Simulation summary

DFT-r2SCAN run on Ca₂FeH₆ (calcium iron hydride) [Fm-3m, cubic] finished: magnetization M = 0.00 μ_B/atom
rev-vdW-DF2 run on (SCl₂)₂(I₂) [C2/m, monoclinic] finished: magnetization M = 0.00 μ_B/atom
DFT-r2SCAN run on BaBiO₂Cl [Cmcm, orthorhombic] finished: magnetization M = 0.00 μ_B/atom
r2SCAN+rVV10 run on SrSbS₂F [P2₁/m, monoclinic] finished: magnetization M = 0.00 μ_B/atom